r2SCAN+rVV10 gives Mo(CO)6 adsorbed on a full inhibitor layer of methanethiol (bound by MeSH + OH* → CH3S* + H2O; 4.5 per nm²), less one molecule per cell, on OH-terminated amorphous Al2O3 (7.2 OH nm⁻²) (cell footprint 1.11 nm²) (remark: one patch of a glass that a learned potential made; the slab has a lower form) a closest approach of the molecule's O to any surface H atom of 2.09 angstrom, a Mo height of the precursor above the pristine layer's top heavy atom of 0.6 angstrom and a Q_Bader(adsorbate) of -0.07 e. r2SCAN+rVV10 gives trimethoxy(phenyl)silane adsorbed on amorphous SiO2 with 4.1 OH per nm² (1.45 nm² cell) (remark: one patch of a glass that a learned potential made; the slab has a lower form) a closest approach of the molecule's O to any surface H atom of 1.67 angstrom and a Q_Bader(adsorbate) of 0.09 e.